Calculated properties

LDA on r2SCAN geometries predicts that 1/2[1-11](110) slip in niobium (Nb) (space group Im-3m) (ε⊥ = +3% (tension positive), energies as enthalpies at the resulting constant normal stress) (remark: not checked against measurements) has a unstable stacking fault energy (relaxed only along the normal) of 635 mJ/m².
r2SCAN gives slip by 1/6[11-2] on (111) in BN (space group F-43m) (in the glide set, under 3% tensile strain along the plane's normal, counting the work against that constant stress) (remark: not checked against measurements) a unstable stacking fault energy (relaxed only along the normal) of 3412 mJ/m², a fraction of the slip at the energy's maximum (relaxed only along the normal) of 0.5, a greatest restoring stress (relaxed only along the normal) of 75.85 GPa and a fault energy after the whole slip (relaxed only along the normal) of 110 mJ/m².
PBEsol on r2SCAN geometries gives 1/2[1-11](110) slip in vanadium (V) (space group Im-3m) (2% in-plane biaxial tension (strain)) (remark: not checked against measurements) a unstable stacking fault energy (relaxed only along the normal) of 795 mJ/m².
PBEsol on r2SCAN geometries gives 1/3[-1100](0001) slip in silicon carbide (SiC) (space group P63mc) (4H polytype, glide set, 3% compressive strain normal to the plane, work against the constant normal stress included) (remark: not checked against measurements) a unstable stacking fault energy (relaxed only along the normal) of 3244 mJ/m² and a fault energy after the whole slip (relaxed only along the normal) of 25.0 mJ/m².
LDA on r2SCAN geometries gives 1/6[11-2](111) slip in platinum (Pt) (space group Fm-3m) (in-plane biaxial strain of −2% (negative = compressive)) (remark: not checked against measurements; the energy rises all the way to the end) a unstable stacking fault energy (relaxed only along the normal) of 249 mJ/m².
PBEsol on r2SCAN geometries predicts that 1/3[11-20](0001) slip in tantalum disilicide (TaSi2) (space group P6222) (interlayer distance across the slip plane: 2.19 Å) (remark: not checked against measurements) has a unstable stacking fault energy (relaxed only along the normal) of 2137 mJ/m².
RPBE on r2SCAN geometries predicts that 1/2[1-11](011) slip in tin (Sn) (space group I41/amd) (remark: not checked against measurements) has a unstable stacking fault energy (relaxed only along the normal) of 236 mJ/m².
HSE06 on r2SCAN geometries predicts that 1/2[1-10](110) slip in magnesium oxide (MgO) (space group Fm-3m) (3% compressive strain normal to the plane, including the work done against the constant normal stress) (remark: not checked against measurements) has a unstable stacking fault energy (relaxed only along the normal) of 1438 mJ/m².
PBEsol on r2SCAN geometries predicts that 1/2[1-10](110) slip in indium phosphide (InP) (space group F-43m) (remark: not checked against measurements) has a unstable stacking fault energy (also relaxed sideways) of 1094 mJ/m².
HSE06 on r2SCAN geometries predicts that 1/2[1-10](111) slip in boron arsenide (BAs) (space group F-43m) (shuffle set, εxx = εyy = −2% with x and y in the slip plane) (remark: not checked against measurements) has a unstable stacking fault energy (relaxed only along the normal) of 3387 mJ/m².
r2SCAN predicts that 1/6[11-2](111) slip in carbon (C) (space group Fd-3m) (glide-set plane, p-type with a carrier density of 2×10²⁰ cm^-3) (remark: not checked against measurements) has a unstable stacking fault energy (relaxed only along the normal) of 5696 mJ/m², a fraction of the slip at the energy's maximum (relaxed only along the normal) of 0.5, a greatest restoring stress (relaxed only along the normal) of 130.60 GPa and a fault energy after the whole slip (relaxed only along the normal) of 294 mJ/m².
PBEsol on r2SCAN geometries predicts that slip by [001] on (110) in IrAl (space group Pm-3m) (under 3% compressive strain along the plane's normal, counting the work against that constant stress) (remark: not checked against measurements; the true top may lie between two points) has a unstable stacking fault energy (also relaxed sideways) of 1119 mJ/m².
RPBE on r2SCAN geometries predicts that slip by 1/2[11-1] on (112) in CoAl (space group Pm-3m) (remark: not checked against measurements) has a unstable stacking fault energy (relaxed only along the normal) of 1281 mJ/m² and a fault energy after the whole slip (relaxed only along the normal) of 1348 mJ/m².
PBEsol on r2SCAN geometries predicts that 1/3[-12-10](10-10) slip in cadmium sulfide (CdS) (space group P63mc) (interlayer distance across the slip plane: 2.40 Å) (remark: not checked against measurements) has a unstable stacking fault energy (relaxed only along the normal) of 561 mJ/m².
r2SCAN predicts that 1/6[11-2](111) slip in beryllium selenide (BeSe) (space group F-43m) (twinning-type slip in the glide set, adjacent to an intrinsic stacking fault) (remark: not checked against measurements) has a unstable stacking fault energy (relaxed only along the normal, relative to the perfect crystal) of 1001 mJ/m², a fraction of the slip at the energy's maximum (relaxed only along the normal) of 0.5, a greatest restoring stress (relaxed only along the normal) of 15.30 GPa and a fault energy after the whole slip (relaxed only along the normal, relative to the perfect crystal) of 34.8 mJ/m².
r2SCAN predicts that [100](001) slip in titanium disilicide (TiSi2) (space group Cmcm) (interlayer distance across the slip plane: 1.78 Å, short axis a, intermediate axis c, long axis b) (remark: not checked against measurements) has a unstable stacking fault energy (also relaxed sideways) of 1471 mJ/m² and a fraction of the slip at the energy's maximum (also relaxed sideways) of 0.71.
LDA on r2SCAN geometries predicts that slip by 1/6[11-2] on (111) in ZnSe (space group F-43m) (in the glide set) (remark: not checked against measurements) has a unstable stacking fault energy (relaxed only along the normal) of 821 mJ/m² and a fault energy after the whole slip (relaxed only along the normal) of 22.7 mJ/m².
RPBE on r2SCAN geometries predicts that 1/3[-12-10](10-10) slip in rhenium (Re) (space group P63/mmc) (remark: not checked against measurements) has a unstable stacking fault energy (relaxed only along the normal) of 913 mJ/m².
LDA on r2SCAN geometries gives [110](001) slip in rhodium silicide (RhSi) (space group P213) (interlayer distance across the slip plane: 1.43 Å) (remark: not checked against measurements) a unstable stacking fault energy (relaxed only along the normal) of 2308 mJ/m².
PBEsol on r2SCAN geometries predicts that 1/2[1-10](110) slip in cadmium telluride (CdTe) (space group F-43m) (remark: not checked against measurements) has a unstable stacking fault energy (relaxed only along the normal) of 549 mJ/m².
r2SCAN gives 1/6[11-2](111) slip in Cu3Pt (space group Pm-3m) (interlayer distance across the slip plane: 2.13 Å) (remark: not checked against measurements) a unstable stacking fault energy (relaxed only along the normal) of 195 mJ/m², a fraction of the slip at the energy's maximum (relaxed only along the normal) of 0.57, a greatest restoring stress (relaxed only along the normal) of 3.75 GPa and a fault energy after the whole slip (relaxed only along the normal) of 147 mJ/m².
PBEsol on r2SCAN geometries predicts that 1/6[11-2](111) slip in titanium aluminide (TiAl) (space group P4/mmm) (ε⊥ = +3% (tension positive), energies as enthalpies at the resulting constant normal stress) (remark: not checked against measurements) has a unstable stacking fault energy (relaxed only along the normal) of 274 mJ/m² and a fault energy after the whole slip (relaxed only along the normal) of 181 mJ/m².
LDA on r2SCAN geometries predicts that slip by 1/6[11-2] on (111) in Al (space group Fm-3m) (under 2% tensile biaxial strain in the plane) (remark: not checked against measurements) has a unstable stacking fault energy (relaxed only along the normal) of 178 mJ/m² and a fault energy after the whole slip (relaxed only along the normal) of 134 mJ/m².
PBEsol on r2SCAN geometries gives 1/2[1-10](111) slip in silicon (Si) (space group Fd-3m) (on the shuffle plane) (remark: not checked against measurements) a unstable stacking fault energy (relaxed only along the normal) of 1479 mJ/m².